r²SCAN+rVV10 run on pristine TiN(100), reaction WF6 → WF5* + F* at a full inhibitor layer of acetylacetone (enol) (bound by Hacac → C5H7O2* + ½ H2; 3.4 per nm²), cell footprint 1.78 nm² finished: qB(reacting Ti, TS) from Bader charge analysis = 2.04 e, qB(reacting W, TS) from Bader charge analysis = 2.83 e, qB(reacting F, TS) from Bader charge analysis = -0.76 e